Calculated properties

Q: What does DFT (r2SCAN) give for hexagonal Ca$_2$Zn$_2$GeSn (space group No. 187) (in the unit cell of Sr$_2$Zn$_2$GeSn)?
A: The lowest optical phonon at the zone centre (negative if imaginary) is 45.91 cm⁻¹.

Task: estimate the DFT (PBEsol) result for tetragonal Cs$_2$GaF$_5$ (space group No. 123).
Answer: lowest optical phonon at the zone centre (negative if imaginary) 50.56 cm⁻¹, mean electronic relative permittivity 2.156, long-wavelength refractive index (mean over directions) 1.468 and birefringence (extraordinary less ordinary index) 0.040

Task: estimate the optB88-vdW result for tetragonal Cd$_2$GeTe$_4$ (space group No. 82).
Answer: lowest optical phonon at the zone centre (negative if imaginary) 41.45 cm⁻¹

Q: What does DFT (r2SCAN) give for tetragonal NaYW$_2$O$_8$ (space group No. 82)?
A: The lowest optical phonon at the zone centre (negative if imaginary) is 84.26 cm⁻¹.

Task: estimate the DFT (r2SCAN) result for CoPt8 (space group I4/mmm) (at 15 GPa).
Answer: lowest optical phonon at the zone centre (negative if imaginary) 104.4 cm⁻¹

Q: What does DFT (r2SCAN) give for trigonal GaAl$_5$As$_6$ (space group No. 156)?
A: The lowest optical phonon at the zone centre (negative if imaginary) is 45.20 cm⁻¹, the mean lattice thermal conductivity at 300 K is 52.43 W/(m K), the lattice thermal conductivity across the c axis at 300 K is 60.21 W/(m K) and the mean lattice thermal conductivity at 300 K with a single isotope of each element is 52.83 W/(m K).

Task: estimate the MEAM (force field) result for B19 VPt (space group No. 51) (+1.6% strain applied along the [010] axis).
Answer: lowest optical phonon at the zone centre (negative if imaginary) 81.27 cm⁻¹

Task: estimate the MACE-MPA-0 (machine-learned potential) result for monoclinic Ga$_2$AlB$_2$Sb$_5$ (space group No. 8).
Answer: lowest optical phonon at the zone centre (negative if imaginary) 40.42 cm⁻¹

Task: estimate the rVV10 result for monoclinic GeBiTe$_2$Se (space group No. 5) (biaxially strained by +1% in the (001) plane, cell otherwise fixed).
Answer: lowest optical phonon at the zone centre (negative if imaginary) 20.31 cm⁻¹

Q: What does DFT (PBEsol) give for Ti2Ag (space group I4/mmm) (-1.5% uniaxial strain along [001], other dimensions held)?
A: The lowest optical phonon at the zone centre (negative if imaginary) is 137.5 cm⁻¹.

Q: What does DFT (r2SCAN) give for trigonal Be$_3$Zn$_3$S$_5$Se (space group No. 156) (biaxially strained by -1% in the (0001) plane)?
A: The lowest optical phonon at the zone centre (negative if imaginary) is 47.55 cm⁻¹, the mean electronic relative permittivity is 5.350, the long-wavelength refractive index (mean over directions) is 2.313 and the birefringence (extraordinary less ordinary index) is 0.046.

Q: What does DFT (r2SCAN) give for Nb2IrPt5 (space group I4/mmm) (-3% uniaxial strain along [100])?
A: The lowest optical phonon at the zone centre (negative if imaginary) is 59.73 cm⁻¹.

Task: estimate the hybrid DFT (HSE06) result for herzenbergite (SnS) (ε = -2.25% along [010], all other strain components zero).
Answer: lowest optical phonon at the zone centre (negative if imaginary) 38.29 cm⁻¹

Task: estimate the DFT (r2SCAN) result for tetragonal RbNa$_2$SbO$_4$ (space group No. 121) (biaxially strained by +3% in the (001) plane, cell otherwise fixed).
Answer: lowest optical phonon at the zone centre (negative if imaginary) 94.13 cm⁻¹, mean electronic relative permittivity 2.656, long-wavelength refractive index (mean over directions) 1.630 and birefringence (extraordinary less ordinary index) 0.015

Task: estimate the HSE12 result for tetragonal Mn$_2$PtGe (space group No. 123) (-2.4% strain applied along the [100] axis).
Answer: lowest optical phonon at the zone centre (negative if imaginary) 90.98 cm⁻¹

Task: estimate the DFT (PBEsol) result for orthorhombic ordered Cd$_{0.25}$Zn$_{0.75}$S (space group No. 38) (in the unit cell of MgZn$_3$S$_4$).
Answer: lowest optical phonon at the zone centre (negative if imaginary) 46.16 cm⁻¹, mean electronic relative permittivity 6.186 and long-wavelength refractive index (mean over directions) 2.487

Task: estimate the DFT (r2SCAN) result for rhombohedral CaYSeS (space group No. 160).
Answer: lowest optical phonon at the zone centre (negative if imaginary) 154.6 cm⁻¹

Task: estimate the DFT (LDA) result for rhombohedral SrNiF$_6$ (space group No. 166) (pressure: 16 GPa).
Answer: lowest optical phonon at the zone centre (negative if imaginary) -124.4 cm⁻¹

Task: estimate the DFT (PBEsol) result for hexagonal Y$_2$CN$_2$O$_2$ (space group No. 194) (ε = +2.25% along [0001], all other strain components zero).
Answer: lowest optical phonon at the zone centre (negative if imaginary) 33.07 cm⁻¹, mean electronic relative permittivity 4.105, long-wavelength refractive index (mean over directions) 2.026 and birefringence (extraordinary less ordinary index) 0.315

Task: estimate the r²SCAN+D3(BJ) result for rhombohedral ZrTe$_2$ (space group No. 166).
Answer: lowest optical phonon at the zone centre (negative if imaginary) 15.42 cm⁻¹

Q: What does SevenNet-0 (machine-learned potential) give for L12 Ni3Fe (space group Pm-3m)?
A: The lowest optical phonon at the zone centre (negative if imaginary) is 193.1 cm⁻¹.

Task: estimate the DFT (PBEsol) result for rhombohedral SrMg$_2$TeO$_6$ (space group No. 148) (pressure: 2.5 GPa).
Answer: lowest optical phonon at the zone centre (negative if imaginary) 104.9 cm⁻¹, mean electronic relative permittivity 3.468, long-wavelength refractive index (mean over directions) 1.862 and birefringence (extraordinary less ordinary index) 0.060

Q: What does SevenNet-0 (machine-learned potential) give for monoclinic YSc$_3$Al$_4$Ge$_4$ (space group No. 8)?
A: The lowest optical phonon at the zone centre (negative if imaginary) is 76.80 cm⁻¹.

Task: estimate the DFT (r2SCAN) result for ZnMg3S3Se (space group R3m) (+0.5% biaxial strain in the (11-20) plane).
Answer: lowest optical phonon at the zone centre (negative if imaginary) 44.70 cm⁻¹, mean electronic relative permittivity 4.287 and long-wavelength refractive index (mean over directions) 2.070